First-principles data

Compound; Space group; System; Functional; Result
Fe3O4F; Cc; -; r²SCAN; magnetic moment per atom 0.00 μB/atom
Tl3Co4F13; I4/mmm; -; r²SCAN; "density 6.81 g/cc; decomposition energy ΔEd (compound minus competing phases) 72 meV per atom; E_coh per atom 3.92 eV atom⁻¹"
Nb3Mn2FeB4; Pmmn; -; r²SCAN; magnetic moment per atom 0.00 μB/atom
PbMnF6; R-3m; -; r2SCAN+U; "density 6.14 g/cc; decomposition energy ΔEd (compound minus competing phases) -69 meV per atom"
Cu3TaS4; P-43m; -; r²SCAN; "density 5.56 g/cc; decomposition energy ΔEd (compound minus competing phases) 67 meV per atom; E_coh per atom 4.59 eV atom⁻¹"
La2Pd3Cd14; R-3m; -; r²SCAN; magnetic moment per atom 0.00 μB/atom
EuCl2; Pnma; -; r2SCAN+rVV10; "modulus of rigidity (G) 18 GPa; Young's modulus 46 GPa"
CuNi4O8; Cm; -; r2SCAN+U; heat of formation -0.81 eV atom⁻¹
ThMgNi4; F-43m; -; r²SCAN; "density 9.33 g/cc; decomposition energy ΔEd (compound minus competing phases) -27 meV per atom; E_coh per atom 4.73 eV atom⁻¹; Fermi-level density of states 0.36 per eV per atom"
Cu4AsTe3; Fmm2; -; r²SCAN; "density 6.60 g/cc; decomposition energy ΔEd (compound minus competing phases) 74 meV per atom; E_coh per atom 3.16 eV atom⁻¹; Fermi-level density of states 0.41 per eV per atom"
NaBaSb; P-62m; -; r²SCAN; "density 4.39 g/cc; decomposition energy ΔEd (compound minus competing phases) -93 meV per atom; E_coh per atom 2.96 eV atom⁻¹"
Cs2Sn2S5; I-42m; -; HSE06; calculated smallest valence-to-conduction band separation at the same k-point 2.80 eV
RbYCl3; P63/mmc; -; r2SCAN+rVV10; magnetic moment per atom 0.00 μB/atom
LiBeBN2; P-421m; -; PBE; calculated smallest valence-to-conduction band separation at the same k-point 5.01 eV
Th3MgRh2Pb3; P6_3mc; spin polarisation off; r²SCAN; "density 10.71 g/cc; E_coh per atom 4.92 eV atom⁻¹; Fermi-level density of states 0.06 per eV per atom"
CsMnFeS3; C222_1; -; r2SCAN+rVV10; "density 3.69 g/cc; decomposition energy ΔEd (compound minus competing phases) 24 meV per atom; E_coh per atom 4.14 eV atom⁻¹"